With r2SCAN-D4/SMD//B3LYP-D4, we obtain for Si–O bond scission by OH⁻(aq) in the As-doped oxide cluster model SiF$_3$-OAs(OH)$_2$ (1 M etchant, 3 more waters treated explicitly, associative channel) (remark: this method missed its lab check; the change with temperature is unreliable) a log₁₀(k$_{TST}$/s⁻¹) per bond (80 °C, [etchant] = 1 M) of 4.7.

Calculations on the aqueous oxidation of the Si-Si bond of Si(SiH3)2(OH)-SiH3 (a cluster model of silicon) by H2O2 (no further explicit waters, etchant at 1 mol/L, one-step oxidation) with DLPNO-CCSD(T)/CBS//B3LYP-D4 plus ωB97M-V/SMD solvation (remark: this method missed its lab check; the change with temperature is unreliable; a closed shell was kept, though an open one is lower) yield a log₁₀(k$_{TST}$/s⁻¹) per bond (80 °C, [etchant] = 1 M) of -6.9.

With ωB97M-V/C-PCM//B3LYP-D4, we obtain for the aqueous oxidation of the Si-C bond of SiF3-CH3 (a cluster model of a low-k organosilicate) by peracetic acid (with 3 extra water molecules treated explicitly, 1 mol L⁻¹ etchant, oxidation via a multistep mechanism) (remark: this method missed its lab check; the change with temperature is unreliable; probably too high, as this functional overestimates saddles with a long O-O bond) a log₁₀(k$_{TST}$/s⁻¹) per bond (80 °C, [etchant] = 1 M) of -12.2.

With LC-ωPBE-D3(BJ)/SMD//B3LYP-D4, we obtain for the H$_3$PO$_4$-aided Si-N hydrolysis step in aqueous etching of hydrogen-rich nitride or polysilazane (cluster model SiH$_3$-NHSiH$_3$) (1 M etchant, 3 more waters treated explicitly, associative channel) (remark: this method missed its lab check; the change with temperature is unreliable; ωB97M-V's Si-N barriers are far below those from measured etch rates) a log₁₀(k$_{TST}$/s⁻¹) per bond (80 °C, [etchant] = 1 M) of 4.1 and a log₁₀(k$_{TST}$/s⁻¹) per bond (160 °C, [etchant] = 1 M) of 4.1.

Calculations on the reaction in water in which HF, acting with H$_3$PO$_4$, cleaves the Si–O bond of a Si(OH)$_2$F-OSiH$_3$ cluster used to model SiO$_2$ (with 3 extra water molecules treated explicitly, 1 mol L⁻¹ preassembled etchant, via an associative pathway) with r2SCAN-D4/SMD//B3LYP-D4 (remark: this method missed its lab check; the change with temperature is unreliable) yield a log₁₀(k$_{TST}$/s⁻¹) per bond (80 °C, [preassociated etchant] = 1 M) of 5.8 and a log₁₀(k$_{TST}$/s⁻¹) per bond (160 °C, [preassociated etchant] = 1 M) of 5.1.

With PBE0-D3(BJ)/SMD//B3LYP-D4, we obtain for the reaction in which aqueous peracetic acid oxidizes the germanium–hydrogen bond of the Ge(SiH$_3$)$_2$(OH)-H cluster model for SiGe (3 extra explicit waters, c(etchant) = 1 mol/L, oxidation in one step) (remark: this method missed its lab check; the change with temperature is unreliable; B3LYP-D4 and ωB97M-V disagree, so the saddle may be misplaced; ωB97M-V's barriers for Ge and SiGe are far above those from measured etch rates) a log₁₀(k$_{TST}$/s⁻¹) per bond (80 °C, [etchant] = 1 M) of -2.6.

With ωB97M-V/C-PCM//B3LYP-D4, we obtain for the aqueous-phase Ge–Ge cleavage reaction of Ge(GeH$_3$)(OH)$_2$-GeH$_3$ (a cluster model for Ge) with HCl (3 additional explicit water molecules, 1 M preassociated etchant, direct pathway without adduct formation) (remark: this method missed its lab check; the change with temperature is unreliable; ωB97M-V's barriers for Ge and SiGe are far above those from measured etch rates) a log₁₀(k$_{TST}$/s⁻¹) per bond (80 °C, [preassociated etchant] = 1 M) of -7.7.

Calculations on Si–O bond cleavage by aqueous NH$_2$O⁻ in the low-k organosilicate cluster model Si(OSiH$_3$)$_2$(CH$_3$)-OSiH$_3$ (1 M etchant, 3 more waters treated explicitly, associative channel) with PBE0-D3(BJ)/SMD//B3LYP-D4 (remark: this method missed its lab check; the change with temperature is unreliable) yield a log₁₀(k$_{TST}$/s⁻¹) per bond (80 °C, [etchant] = 1 M) of 2.8.

Calculations on Si–N bond cleavage in SiH(NH$_2$)$_2$-NHSiH$_3$ (a cluster model of H-rich nitride or polysilazane) by OH⁻ in aqueous solution (1 M etchant, 3 more waters treated explicitly, associative channel) with PBE0-D3(BJ)/SMD//B3LYP-D4 (remark: this method missed its lab check; the change with temperature is unreliable; ωB97M-V's Si-N barriers are far below those from measured etch rates) yield a log₁₀(k$_{TST}$/s⁻¹) per bond (80 °C, [etchant] = 1 M) of 3.0.

With PBE0-D3(BJ)/SMD//B3LYP-D4, we obtain for H$_3$PO$_4$-assisted hydrolysis of the B-O bond in B(OH)$_2$-OSi(OH)$_3$ (a borosilicate glass cluster model) in aqueous solution (1 M etchant, 3 more waters treated explicitly, associative channel) (remark: this method missed its lab check; the change with temperature is unreliable) a log₁₀(k$_{TST}$/s⁻¹) per bond (80 °C, [etchant] = 1 M) of 3.6 and a log₁₀(k$_{TST}$/s⁻¹) per bond (160 °C, [etchant] = 1 M) of 3.3.

With r2SCAN-D4/SMD//B3LYP-D4, we obtain for the reaction of the SiGe oxide model cluster SiF$_3$-OGe(OH)$_3$ with HF and H$_3$O⁺ in water that breaks the Si–O bond (with 3 extra water molecules treated explicitly, 1 mol L⁻¹ preassembled etchant, via an associative pathway) (remark: this method missed its lab check; the change with temperature is unreliable) a log₁₀(k$_{TST}$/s⁻¹) per bond (80 °C, [preassociated etchant] = 1 M) of 6.2.

Calculations on the aqueous oxidation of the Si-Ge bond of Si(GeH3)(OH)2-GeH3 (a cluster model of SiGe) by HO2⁻ (3 further explicit waters, etchant at 1 mol/L, multistep oxidation) with PBE0-D3(BJ)/SMD//B3LYP-D4 (remark: this method missed its lab check; the change with temperature is unreliable; ωB97M-V's barriers for Ge and SiGe are far above those from measured etch rates) yield a log₁₀(k$_{TST}$/s⁻¹) per bond (80 °C, [etchant] = 1 M) of 6.2.